compound; symmetry; functional; result; expt.
CdO; I4/m, tetragonal; HSE06; calculated bandgap energy 1.59 eV; CdO (Fm-3m): optical gap 2.1 eV (mostly optical gaps, may exceed electronic gap)
TaV₃Pt₄; I4/mmm, tetragonal; r2SCAN+SOC; volume per atom 14.5 Å^3/atom; -